crystal & space group & system & theory & remark & activation energy for Rh-vacancy-mediated diffusion at equilibrium under Rh-rich conditions, referenced to the most stable site [eV] & equilibrium activation energy Q for diffusion via Rh vacancies in the Al-rich limit, measured from its lowest-energy site [eV] \\
\hline
cubic RhAl & Pm-3m & Ga impurity, Δμ_i ≤ 0 and vacancy E_f ≥ 0 as the only bounds on the rich limits, no limits from other compounds & r2SCAN & this method missed its lab check; this route is in doubt & 9.53 & 4.18 \\